crystal	space group	method	remark	result
tetragonal Tm$_2$MgGe$_2$	P4/mbm	r²SCAN	4f levels left out	theoretical energy gap 0.00 eV
orthorhombic CaCu$_6$Al$_6$	Immm	r²SCAN	-	reflectance dip wavelength 480 nm; dip reflectivity R$_{dip}$ 56 %